First-principles data

Calculations on FeO7P2Zn (P1, triclinic) with PBEsol+DMFT yield a maximum long-time d-shell magnetic moment in the paramagnetic phase of 3.863 Bohr magnetons and a max. instantaneous d moment of 3.881 Bohr magnetons.